DFT-r2SCAN run on gallium arsenide (F4̄3m, no. 216), Cr_Ga at the Ga core of the 90° Shockley partial dislocation, Burgers vector 1/6⟨112⟩, line along ⟨110⟩, glide plane (111), core structure: glide set, with the double-period reconstruction, one defect per 16.0 Å of line finished: distance from Cr to its nearest atom (in the bulk, charge -1) = 2.46 Å, Löwdin charge of Cr (in the bulk, charge -1) = 0.86 e, Hirshfeld moment of Cr (in the bulk, charge -1) = 3.57 μB